- the reaction CH2CH(CH2)O* + O* → CH2CH(CH)O* + OH* on Pt(111): RPBE//rev-vdW-DF2 (remark: not checked against measurements) reaction energy at infinite separation of the adsorbed species 0.57 eV
- a-In-Zn-O (cation ratio In:Zn = 5:1), O atom (bonded to 3 In and 1 Zn; 2.79 Å from the defect) at interstitial H (charge -1; as H on metal; nearest metals In at 1.8 Å, Zn at 1.9 Å, In at 2.8 Å, Zn at 2.9 Å and In at 2.9 Å): DFT-r2SCAN (remark: not checked against measurements; a learned potential made the glass; usually not the lowest form at this charge; without the cell's charged background, about 0.2 eV higher per unit of positive charge; with the core hole its sign may differ) initial-state O 1s core-level shift (CLS) from the mean O binding energy in the defect-free film 0.14 eV, initial-state O 1s core-level binding energy shift relative to the same atom in the defect-free structure -0.12 eV
- adsorbate-free Mo(110), one impact of a neutral 50 eV Ar atom, incident angle 55° (0° = normal), undeflected path 1.26 Å from one Mo and 1.00 Å from a second, both in the topmost layer, sample at 0 K, frame with the highest force on the projectile: DFT-r2SCAN (remark: not checked against measurements; one trajectory, not a mean) potential energy referenced to the undisturbed surface and a distant projectile 18.90 eV
- gaseous ClO3, name: chlorine trioxide: G0W0@ωB97X-D3(BJ)//ωB97X-D3(BJ) (remark: not checked against measurements) binding energy of occupied level 1 counted down from the HOMO, degenerate levels counted once 12.1 eV, binding energy of occupied level 2 counted down from the HOMO, degenerate levels counted once 12.8 eV, binding energy of occupied level 3 counted down from the HOMO, degenerate levels counted once 13.7 eV, binding energy of occupied level 4 counted down from the HOMO, degenerate levels counted once 14.4 eV, binding energy of occupied level 5 counted down from the HOMO, degenerate levels counted once 15.1 eV, binding energy of occupied level 6 counted down from the HOMO, degenerate levels counted once 15.6 eV
- tetragonal NbAl3 (I4/mmm), Hf at the Al position (HfAl), lowest of the nonequivalent sites, elemental-reference or zero-vacancy-energy bounds for the rich limits, equilibrium with other compounds disregarded: RPBE on r²SCAN geometries (remark: not checked against measurements) heat of solution of bulk hafnium at the Nb-rich limit 0.30 eV, heat of solution of bulk hafnium at the Al-rich limit 0.86 eV
- dissociation of adsorbed HCOOH into adsorbed CHOH and O on Rh(211) with 1.7 preadsorbed Cp ligands per nm², cell cross-section 1.78 nm^2: r²SCAN+rVV10//rev-vdW-DF2 (remark: the same calculation in rev-vdW-DF2 missed its lab check on clean surfaces' barriers; the barrier may be too high, as the path starts above the reactants' lowest state; the search may have missed a lower arrangement of the layer; the slab's lower magnetic state isn't used) transition-state energy relative to the adsorbed reactant 1.07 eV, reverse E_a relative to isolated adsorbed products 1.36 eV
- wurtzite ZnO (P63mc), Bi at the Zn position (BiZn), charge +2, spin 1/2, about C3v symmetry, nucleus: Bi with 4 O at 2.10 to 2.11 Å, part of the defect, 2.1 Å from the atom with the most spin: DD-PBE0 on HSE06 geometries (remark: the isotropic part lacks core polarization) isotropic hyperfine constant a_iso of bismuth-209 19177 MHz, anisotropic ²⁰⁹Bi hyperfine constant b (A∥ = a + 2b) 11.7 MHz
- clean (0001) surface of the β polymorph of Si3N4, band of the rock of CH3 bonded to N (mixed with the N-C stretch of CH2 bonded to C and N; N-C stretch of CH3 bonded to N; the 2nd highest in wavenumber of 3 such; 6 modes per cell) at the reacting site after the step Hf(NEtMe)4 → Hf(NEtMe)3* + NEtMe*, supercell cross-section 1.5 nm²: r²SCAN+rVV10 (remark: such values missed their lab check in r2SCAN+rVV10; the product may have lower forms) intensity-weighted harmonic frequency ΣI_iω_i/ΣI_i 1153 cm⁻¹
- monolayer of SnS-type Sn2SSe whose upper sublayer holds Sn and S and whose lower sublayer holds Sn and Se, zero polar displacement, clamped to the polar-phase cell: r²SCAN+rVV10 (remark: not checked against measurements) total energy with respect to the polar structure 139.88 meV per 4-atom cell
- CO-precovered Ru(0001) (9.8 CO per nm²) with adsorbed O3, cell cross-section 1.02 nm^2: r²SCAN+rVV10//rev-vdW-DF2 (remark: the same calculation in rev-vdW-DF2 missed its lab check on clean surfaces; an adsorbed state may be short-lived; it may split as it lands) ΔE_ads (negative for stable adsorption) -3.36 eV
- abstraction In(CH3)3(g) + O(g) → In(CH2)(CH3)2(g) + OH(g): r²SCAN-D4//ωB97X-D3(BJ) (remark: the same calculation in ωB97M-V missed its lab check on activation energies; the saddle lies below the separated products) enthalpy of activation at 298 K (triplet pathway, from separated reactants) -102.5 kJ/mol
- wurtzite GaN, pair made of P at the N position and Ca at the Ga position (PN–CaGa), net spin moment: 0 μB for charge +3, 1 μB for charge +2, metastable defect configuration for charge +2: HISS (remark: it has rearranged away from the named sites; one charge is never the lowest (negative U); the same atoms are lower as another defect; this method missed its lab check) (+3/+2) triple donor level above the valence band 1.14 eV, (+3/+2) triple donor level below the conduction band 2.92 eV
- hexagonal La2O3, pair made of Sr at the La position and Hf at the La position (SrLa–HfLa), charge +1, spin 1/2, about C1 symmetry, nucleus: La with 7 O at 2.34 to 2.77 Å, 2.67 Å from the atom with the most spin: DFT-HSE06 (remark: a lower, rearranged state exists; the isotropic part lacks core polarization) A_iso(¹³⁹La) -14.0 MHz, axial component T of the ¹³⁹La A-tensor (A∥ = a_iso + 2T) 1.52 MHz
- the product complex of the gas-phase abstraction RhH(PF3)4 + NH2 → Rh(PF3)4 + NH3, doublet: r²SCAN-D4//ωB97X-D3(BJ) (remark: not checked against measurements) H − H(separated reactants) at 298 K -158.2 kJ/mol
- cubic ordered Ga0.75Al0.25P (P-43m), Au at the Ga position (AuGa), alloy with ordered site occupancies: r²SCAN with HSE06 band edges (remark: such peaks were too low in GaN) luminescence peak if a centre of charge -2 captures a hole radiatively 1.10 eV
- Sr-doped antipolar orthorhombic Pbca HfO2 with 6.25% Sr on the cation sites and 3.12% charge-compensating O vacancies on the O sites, in-plane lattice fixed to the polar phase's (001) plane at +2% biaxial strain, most stable orientation of this phase, one Hf30Sr2O62 special quasirandom structure: HSE06 on r²SCAN+rVV10 geometries (remark: not checked against measurements) energy relative to the polar orthorhombic Pca2_1 film -21.2 meV per formula unit
- Janus monolayer of SnS-type SnGeSe2 with the GeSe half above and the SnSe half below, diagonally displaced polar state, full cell relaxation: r²SCAN+rVV10 (remark: not checked against measurements) total energy with respect to the polar structure 53.47 meV per 4-atom cell
- a-In-Ga-O (cation ratio In:Ga = 1:2), In atom (bonded to 6 O at 2.09 to 2.32 Å), defect-free, melt-quenched sample 7: r²SCAN with semicore states (remark: such values missed their lab check, which had only other elements; a learned potential made the glass) quadrupole coupling constant C_Q of ¹¹⁵In 278 MHz
- amorphous In-Ga-Zn-O (In:Ga:Zn = 1:4:1), Ga atom (bonded to 4 O at 1.81 to 1.89 Å) (the highest in coupling of 4 such), defect-free, melt-quenched sample 3: LAK on r²SCAN geometries (remark: such values missed their lab check; a learned potential made the glass) gallium-71 quadrupolar coupling C_Q 22.8 MHz
- melt-quenched amorphous InGaZnO4 (quench rate 3 K/ps), O atom (bonded to 1 In, 1 Ga and 1 Zn; 2.49 Å from the defect) at interstitial H (charge -1; as H on metal; nearest metals In at 1.8 Å, Zn at 2.5 Å, Ga at 2.9 Å, In at 3.1 Å and Ga at 3.1 Å): DFT-r2SCAN (remark: such values missed their lab check; a learned potential made the glass; usually not the lowest form at this charge; includes a lasting rearrangement of the glass) ¹⁷O C_Q 4.69 MHz, EFG asymmetry parameter η 0.40
- a-In-Ga-O (cation ratio In:Ga = 1:5), O atom (bonded to 1 In and 2 Ga; 3.03 Å from the defect) at an O vacancy (charge 0; the missing O was bonded to 1 In and 2 Ga; nearest metals Ga at 1.5 Å, Ga at 1.7 Å, In at 2.2 Å, Ga at 3.5 Å and Ga at 3.6 Å): DFT-r2SCAN (remark: such values missed their lab check; a learned potential made the glass) ¹⁷O C_Q 4.47 MHz, EFG asymmetry parameter η 0.60
- tetragonal CuAl2 (I4/mcm), Sn randomly substituted for Al, concentration 9% on the aluminum sublattice, 6.2 per 100 sites overall: LDA on PBEsol geometries electronic density of states at the Fermi energy, N(E_F) 0.32 states/(eV atom)
- TaN (P-6m2), free-standing 1.3 nm thick (0001) film, 9 atomic layers, both faces Ta-terminated, with 6.7 F atoms/nm² adsorbed in an ordered layer on the top face, 300 K, current along [11-20]: PBEsol + non-self-consistent spin-orbit coupling on rescaled r²SCAN geometries (remark: not checked against measurements; a slightly lower magnetic state may exist; for the clean film: functionals differ widely on its moments) ballistic conductance normalized to the clean-film value in the same crystallographic direction 0.564
- GaAs(110) with one OH on each top Ga and one H on each top As, etch step *Ga + *AsH + HCl(g) + H2O(g) → *Ga-Cl + *AsH-H + H2O(g) (HCl splitting its H-Cl bond over Ga and AsH, with H2O as the proton's relay), 1.35 nm^2 surface supercell: rev-vdW-DF2//r²SCAN+rVV10 (remark: not checked against measurements; other bonds change too; the surface is metastable, as it has a lower form) minimum ΔE_rxn over the sites sampled (separated reactants → separated products) -0.10 eV